{"formula": "Pd6Zn5Al", "sg": "Immm", "xc": "DFT-r2SCAN", "minimum palladium–aluminum bond distance d_min [Å]": 2.61, "minimum palladium–zinc bond distance d_min [Å]": 2.63}
{"formula": "GaHf4P", "sg": "I422", "xc": "DFT-r2SCAN", "minimum gallium–phosphorus bond distance d_min [Å]": 2.61, "minimum hafnium–gallium bond distance d_min [Å]": 2.79}
{"formula": "UTh2Sr3N6", "sg": "C2/m", "xc": "DFT-r2SCAN", "minimum uranium–nitrogen bond distance d_min [Å]": 2.33, "minimum thorium–nitrogen bond distance d_min [Å]": 2.50, "minimum strontium–nitrogen bond distance d_min [Å]": 2.71}
{"formula": "AgCa8N4", "sg": "I4/m", "xc": "DFT-r2SCAN", "minimum calcium–nitrogen bond distance d_min [Å]": 2.39, "minimum silver–calcium bond distance d_min [Å]": 3.57}
{"formula": "Ni4TiSi2", "sg": "P42/mnm", "xc": "DFT-r2SCAN", "minimum nickel–silicon bond distance d_min [Å]": 2.25, "minimum titanium–silicon bond distance d_min [Å]": 2.69}
{"formula": "Mg2FePt9", "sg": "P4/mmm", "xc": "DFT-r2SCAN", "minimum iron–platinum bond distance d_min [Å]": 2.73, "NN Pt–Pt separation [Å]": 2.73, "minimum magnesium–platinum bond distance d_min [Å]": 2.77}
{"formula": "Co6Zr3Ge2", "sg": "Im-3m", "xc": "DFT-r2SCAN", "minimum cobalt–germanium bond distance d_min [Å]": 2.42, "minimum zirconium–cobalt bond distance d_min [Å]": 2.67}
{"formula": "Ni9La2Ba", "sg": "R-3m", "xc": "DFT-r2SCAN", "NN Ni–Ni separation [Å]": 2.45, "minimum lanthanum–nickel bond distance d_min [Å]": 2.90, "minimum barium–nickel bond distance d_min [Å]": 2.95}
{"formula": "Sn2FeHf6", "sg": "P-62m", "xc": "DFT-r2SCAN", "minimum hafnium–iron bond distance d_min [Å]": 2.57, "minimum hafnium–tin bond distance d_min [Å]": 2.99}
{"formula": "Ca8AsP3I4", "sg": "R-3m", "xc": "r²SCAN+rVV10", "minimum calcium–phosphorus bond distance d_min [Å]": 2.85, "minimum calcium–arsenic bond distance d_min [Å]": 2.88, "minimum calcium–iodine bond distance d_min [Å]": 3.34}
{"formula": "Au2AgSr2", "sg": "P4/mbm", "xc": "DFT-r2SCAN", "NN Au–Au separation [Å]": 2.86, "minimum strontium–gold bond distance d_min [Å]": 3.09, "minimum silver–gold bond distance d_min [Å]": 3.16}
{"formula": "In6NiCa", "sg": "P4/mmm", "xc": "DFT-r2SCAN", "minimum nickel–indium bond distance d_min [Å]": 2.70, "NN In–In separation [Å]": 2.76, "minimum calcium–indium bond distance d_min [Å]": 3.46}